Computed values

Crystal & Space group & Functional & Remark & Result \\
\hline
CsSr2LaRu4Ir4Si4As4 & P4mm & r²SCAN & - & energy of formation -0.83 eV per atom \\
MgCdTe$_2$ & I$\bar{4}$2d & HSEsol & - & computed least direct gap 2.38 eV; computed band gap with spin-orbit coupling 2.09 eV; density 4.85 g/cm³; energy above competing phases 3 meV/atom \\
Cu23O12 & P222 & r²SCAN & the magnetic order is undecided & net moment 0.03 μB per atom \\
ZnAlPSe & R3m & HSE06+D3 & - & net moment 0.00 μB per atom \\